SCAN+rVV10 gives a neutral V_{Sb} center (9-fold site) in GaZr₂Sb₃ [#115] (24-atom simulation cell, with respect to the elemental phases) (remark: doubtful: it includes the strain energy of another functional's geometry) a ΔEf of 3.08 eV. HSE06 gives V4InAlC2 [P-6m2] a calculated band gap of 0.00 eV. r²SCAN gives a neutral V_{P} center (site 3 of 6) in Ga₃In₄P₆As [#44] (28-atom supercell) a mean radial shift ⟨Δr⟩ of the defect's first neighbours (negative if inward) of -0.266 Å and a max. displacement of host atoms of 0.275 Å. HISS predicts that ordered In₀.₈Ga₀.₂ [#2] has a N(E) within ~0.4 eV of EF of 0.354 states/eV per atom. sX-LDA gives a Hf_{Y} center in PtYP [#187] (1 out of 12) a N(E) within ~0.4 eV of EF of 0.316 states/eV per atom. rSCAN gives Si substituting for In in CsCl-type RhIn [Pm-3m] (12.5% Si) a N(E) within ~0.4 eV of EF of 0.559 states/eV per atom. GGA-PBEsol predicts that GaInTi₆Se [#216] has a transverse acoustic velocity vT in polycrystalline form of 2.714 km/s and a Debye temperature (elastic) of 346.9 K. r2SCAN+rVV10 predicts that a Fe_{Zn} center (site 1 of 3) in ordered Hg₀.₄Zn₀.₆Se [#8] (1 out of 9) has a M_tot per cell of 4.086 μB and a maximum local spin moment of 3.444 μB. HSE06 predicts that the (010) facet of Ga₂RhMg₃ [#71] (8.8 Å thick film) has a calculated band gap of 0.00 eV. r2SCAN+D3(BJ)-ATM gives the (110) facet of ScYN₂ [#141] (6.6 Å thick film) an ionization potential (IP) of 3.15 eV. GGA-PBEsol gives the (001) facet of Pd₂AsSe [#14] (8.5 Å thick film) an E_vac − EF of 5.00 eV. PET-OMAD-S+D3(BJ) (machine-learned potential) predicts that Al₂GaPSb₂ [#44] has a polycrystalline shear modulus in the Voigt-Reuss-Hill approximation of 31.14 GPa, an E_Hill of 80.16 GPa, a ν_VRH of 0.287, a Vickers hardness (empirical model) of 4.702 GPa, a speed of sound (longitudinal, polycrystalline) of 4.855 km/s and a transverse acoustic velocity vT in polycrystalline form of 2.653 km/s. r²SCAN predicts that Cu₂ScYO₂Se₂ [#99] has a unit cell dimension a of 3.777 Å and a unit cell dimension c of 8.738 Å. optB88-vdW predicts that Ni₂V₃ [#69] has a calculated band gap of 0.00 eV. HSE06 predicts that Pt₃MnO₆ [#65] (remark: not the ground state) has a calculated largest gap near EF of 1.188 eV, a calculated energy gap between occupied and unoccupied states of 1.188 eV and a maximum local spin moment of 4.473 μB. r²SCAN gives a Hf_{Ca} center (site 2 of 3) in Ag₃MgCa₂ [#164] (1 out of 12) a N(E) within ~0.4 eV of EF of 0.528 states/eV per atom.